Simulation summary

compound, system, method, remark, result
"freestanding HfO2 membrane with (101) faces and 8 cation layers, derived from the polar oIII polymorph (Pca2_1)", "polar axis c, with 1 NH3 taken up on each face per 36 Å² cell", one-shot HSE06 on r²SCAN+rVV10 orbitals and geometries, not checked against measurements; includes the effect of the field from its faces' net charge; the bare film is only metastable; it may have no barrier to the lower form; only metastable, "energy change from the bare film (per NH3 taken up, negative if favorable) -1.677 eV"
"freestanding ZrO2 membrane with (001) faces and 3 cation layers, derived from the polar oIII polymorph (Pca2_1)", "polar axis c, with 2 H2O taken up on each face and 1 × (H⁺ taken off on the positive face and H⁺ added on the negative face) per 27 Å² cell", LDA on r²SCAN+rVV10 geometries, not checked against measurements; the bare film is only metastable, "energy change from the bare film (per cell, taking up H2O, negative if favorable) -9.718 eV"